{"compound": "Sr2CeO4 (distrontium cerate)", "space_group": "Pbam, No. 55", "system": "p-type conduction", "method": "r2SCAN with spin–orbit coupling", "Seebeck coefficient S at T = 600 K and doping concentration 1e+18 cm⁻³ [μV K⁻¹]": 768, "Seebeck coefficient S at T = 600 K and doping concentration 1e+19 cm⁻³ [μV K⁻¹]": 570, "Seebeck coefficient S at T = 600 K and doping concentration 1e+20 cm⁻³ [μV K⁻¹]": 373, "Seebeck coefficient S at T = 600 K and doping concentration 1e+21 cm⁻³ [μV K⁻¹]": 185}
{"compound": "CsBiF6 (cesium hexafluorobismuthate)", "space_group": "R-3, No. 148", "method": "DFT-HSE06", "electronic contribution to the dielectric constant": 2.16, "refractive index n": 1.47, "double refraction": 0.014, "below-bandgap Fresnel reflectance": 0.036, "electronic polarizability [Å³ per formula unit]": 10.0}
{"compound": "double perovskite Ca2TiSiO6", "system": "Ca 2p3/2 core level", "method": "DFT-HSE06", "binding energy relative to the valence band maximum [eV]": 343.90}
{"compound": "bismuth copper platinum sulfide (BiCuPtS3)", "space_group": "P212121, No. 19", "system": "negative charge carriers (e⁻)", "method": "r2SCAN with spin–orbit coupling", "remark": "The undoped crystal's own electrons and holes change the coefficient by 10 μV/K or more up to 10¹⁹ per cm³ at 600 K and up to 10²⁰ at 900 K, and the second set's often at heavier doping and lower temperature too. Those values hang on the gap, and on giving electrons and holes the same relaxation time. r2SCAN usually makes a gap too narrow. HSE06 gives these bands a gap of 0.96 eV", "peak τ-scaled power factor σS²/τ at 300 K under the constraint abs(S) ≥ 100 μV K⁻¹ [×10¹⁰ W/(m K² s)]": 4.6}